| Formula | Space group | System | Theory | Surface energy σ [J/m²] |
|---|---|---|---|---|
| LaAu | Cmcm | (010) surface | r2SCAN | 0.78 |